rigid-ion Morse (force field) run on TiSiO4 (space group P2), +1.6% uniaxial strain along [010] finished: volume per atom = 16 Å³ per atom